First-principles data

compound, space group, case, functional, remark, result
cubic Sc2O3, Ia-3, "N on O's site, net spin 0 μB at charge +1 and 1 μB at charge 0", DFT (r2SCAN), -, total mass-weighted distortion ΔQ (+1/0) 4.17 amu^½ Å; maximum ionic displacement between the +1 and 0 charge states 0.70 Å
GaP (gallium(III) phosphide), -, "Mo dopant on a Ga site, net magnetization 1 μB (q = 0), 0 μB (q = -1)", HISS, -, total mass-weighted distortion ΔQ (0/-1) 0.95 amu^½ Å; maximum ionic displacement between the 0 and -1 charge states 0.03 Å
alpha-aluminium oxide, "R-3c, rhombohedral", "vacancy–N complex (Va_O–N_O), spin magnetic moments of 1 and 0 μB in charge states +2 and +1, respectively, metastable in charge state +1", DFT (r2SCAN), -, total mass-weighted distortion ΔQ (+2/+1) 1.59 amu^½ Å; maximum ionic displacement between the +2 and +1 charge states 0.15 Å
oxygen interstitial close to the amorphous Al2O3/amorphous InGaZn4O7 interface, -, "position 6.7 Å into a-InGaZn4O7 from interface 1, 2 O nearest neighbours at charge +2, 1 Ga + 1 In + 2 Zn nearest neighbours at charge -2", hybrid DFT (HSE06), one site in one model; a metastable level; the glass itself may hold the carrier; this method missed its lab check; includes rebonding, mass-weighted distortion ΔQ (0/-1) 13.8 amu^½ Å
anatase titania, "I4_1/amd, tetragonal", "Cr dopant on a Ti site, net magnetization 1 μB (q = +3), 2 μB (q = +2)", DFT (r2SCAN), the same atoms are lower as another defect; the spin is unsure, total mass-weighted distortion ΔQ (+3/+2) 2.29 amu^½ Å; maximum ionic displacement between the +3 and +2 charge states 0.13 Å
beta-Ga2O3, C2/m, "Rh on Ga's site, on the Ga site with 6 O neighbours at a mean 2.00 Å, net spin 2 μB at charge +2 and 1 μB at charge +1", DFT (r2SCAN), one charge would lose its carrier to a band, total mass-weighted distortion ΔQ (+2/+1) 1.22 amu^½ Å; maximum ionic displacement between the +2 and +1 charge states 0.06 Å
GaN (gallium(III) nitride), -, "Mg–Cd complex (Mg_Ga–Cd_Ga), net magnetization 2 μB (q = 0), 1 μB (q = -1)", hybrid DFT (HSE06), -, total mass-weighted distortion ΔQ (0/-1) 1.24 amu^½ Å; maximum ionic displacement between the 0 and -1 charge states 0.06 Å
AlN (aluminium nitride), -, "vacancy–Hf complex (Va_N–Hf_Al), net magnetization 1 μB (q = +1), 2 μB (q = 0)", hybrid DFT (HSE06), -, total mass-weighted distortion ΔQ (+1/0) 1.49 amu^½ Å; maximum ionic displacement between the +1 and 0 charge states 0.10 Å
Si (elemental silicon), -, "substitutional Ir dopant, net magnetization 1 μB (q = 0), 0 μB (q = -1)", DD-r2SCAN, -, total mass-weighted distortion ΔQ (0/-1) 2.12 amu^½ Å; maximum ionic displacement between the 0 and -1 charge states 0.11 Å
N on O's site near the interface of amorphous Al2O3 on amorphous InGaZnO4, -, "6.6 Å into the amorphous InGaZnO4 from interface 2, at a site bonded to 2 Ga + 1 In + 1 Zn", hybrid DFT (HSE06), one site in one model; the glass itself may hold the carrier; includes a wider rearrangement of the stack; not converged with the cell's size; an unsure charge correction; this method missed its lab check; includes rebonding, mass-weighted distortion ΔQ (+5/-1) 37.4 amu^½ Å
HfZrO4, Pc, "La on Zr's site next to a vacancy of O, on the O site with 1 Hf + 2 Zr neighbours at a mean 2.11 Å, net spin 1 μB at charge -2 and 0 μB at charge -3", DD-r2SCAN, one charge is never the lowest (negative U), total mass-weighted distortion ΔQ (-2/-3) 2.73 amu^½ Å; maximum ionic displacement between the -2 and -3 charge states 0.18 Å
4H-carborundum, "P6_3mc, hexagonal", "vacancy–S complex (Va_Si–S_C), hexagonal Si site plus cubic (k) C site, M(q = +1) = 1 μ_B, M(q = 0) = 2 μ_B", DD-r2SCAN, the spin is unsure; may be a broken-symmetry spin state, total mass-weighted distortion ΔQ (+1/0) 0.89 amu^½ Å; maximum ionic displacement between the +1 and 0 charge states 0.12 Å
beta-trisilicon tetranitride, -, "Tc dopant on a Si site, spin magnetic moments of 1 and 0 μB in charge states -2 and -3, respectively, metastable in charge state -3", DFT (r2SCAN), one charge is never the lowest (negative U); one charge would lose its carrier to a band, total mass-weighted distortion ΔQ (-2/-3) 3.09 amu^½ Å; maximum ionic displacement between the -2 and -3 charge states 0.28 Å
MgO (magnesia), -, "C dopant on an O site, net magnetization 2 μB (q = +2), 3 μB (q = +1)", hybrid DFT (HSE06), one charge is never the lowest (negative U), total mass-weighted distortion ΔQ (+2/+1) 5.48 amu^½ Å; maximum ionic displacement between the +2 and +1 charge states 0.99 Å
monoclinic hafnium dioxide, "P2_1/c, monoclinic", "Fe at an interstitial site, net magnetization 3 μB (q = +3), 4 μB (q = +2)", HISS, -, total mass-weighted distortion ΔQ (+3/+2) 2.11 amu^½ Å; maximum ionic displacement between the +3 and +2 charge states 0.14 Å
V_O near the orthorhombic HfO2(100)/amorphous SiO2 interface, -, "interface 2, 3.0 Å deep in orthorhombic HfO2, Hf coordination 4", hybrid DFT (HSE06), one site in one model; this method missed its lab check; includes rebonding, mass-weighted distortion ΔQ (0/-2) 11.0 amu^½ Å
quartz (silicon dioxide), "P3_221, trigonal", "H–S complex (H_i–S_O), spin magnetic moments of 1 and 0 μB in charge states 0 and -1, respectively, metastable in charge state 0", hybrid DFT (HSE06), one charge is never the lowest (negative U), total mass-weighted distortion ΔQ (0/-1) 5.76 amu^½ Å; maximum ionic displacement between the 0 and -1 charge states 0.58 Å
ZnTe (zinc telluride), -, "Co dopant on a Zn site, net magnetization 3 μB (q = 0), 2 μB (q = -1)", hybrid DFT (HSE06), -, total mass-weighted distortion ΔQ (0/-1) 2.83 amu^½ Å; maximum ionic displacement between the 0 and -1 charge states 0.14 Å
α-quartz GeO2, P3121, "S on O's site, net spin 0 μB at charge +2 and 1 μB at charge +1, in a metastable form at charge +2", hybrid DFT (HSE06), the same atoms are lower as another defect, total mass-weighted distortion ΔQ (+2/+1) 9.86 amu^½ Å; maximum ionic displacement between the +2 and +1 charge states 1.16 Å
O vacancy near the interface of Hf0.5Zr0.5O2 on SiO2 on Si(001), -, "3.6 Å into the amorphous Hf0.5Zr0.5O2 from interface 2, the first interface of SiO2 with Hf0.5Zr0.5O2, at a site bonded to 1 Hf + 3 Zr", hybrid DFT (HSE06), one site in one model; one charge is only metastable; the glass itself may hold the carrier; the defect moves or rebonds away from this site; not converged with the cell's size; a lower structure may be missing; this method missed its lab check; includes rebonding, mass-weighted distortion ΔQ (+2/0) 12.0 amu^½ Å
hexagonal lanthanum(III) oxide, "P-3m1, trigonal", "Bi dopant on a La site, net magnetization 0 μB (q = +2), 1 μB (q = +1)", DD-r2SCAN, one charge is never the lowest (negative U), total mass-weighted distortion ΔQ (+2/+1) 12.28 amu^½ Å; maximum ionic displacement between the +2 and +1 charge states 1.13 Å
monoclinic zirconium oxide, "P2_1/c, monoclinic", "Cu dopant on a Zr site, net magnetization 3 μB (q = +2), 2 μB (q = +1)", hybrid DFT (HSE06), the same atoms are lower as another defect; the spin is unsure, total mass-weighted distortion ΔQ (+2/+1) 2.56 amu^½ Å; maximum ionic displacement between the +2 and +1 charge states 0.15 Å
cubic diamond (carbon), -, "substitutional Pt dopant, net magnetization 0 μB (q = +2), 1 μB (q = +1)", DD-r2SCAN, -, total mass-weighted distortion ΔQ (+2/+1) 1.59 amu^½ Å; maximum ionic displacement between the +2 and +1 charge states 0.11 Å
zinc-blende SiGe, F-43m, "B on Ge's site next to a vacancy of Ge, an ordered alloy, net spin 0 μB at charge -1 and 1 μB at charge -2, in a metastable form at charge -1", hybrid DFT (HSE06), the same atoms are lower as another defect; the spin is unsure; the pair isn't bound at some charges, total mass-weighted distortion ΔQ (-1/-2) 1.81 amu^½ Å; maximum ionic displacement between the -1 and -2 charge states 0.29 Å